Simulation summary

HSE06 hybrid DFT run on Mg6O8Ti [Fm-3m, no. 225] finished: calculated band gap = 5.55 eV
r2SCAN meta-GGA run on CuO6Ta2 [Pbcn, no. 60] finished: formation energy = -2.53 eV per atom
r2SCAN+U run on FO2V [Pmm2, no. 25] finished: static dielectric constant = 78.1
DFT (PBEsol) run on DyGaHg [P63mc, no. 186] finished: density = 11.21 g/cm³, states at Fermi level = 0.14 per eV per atom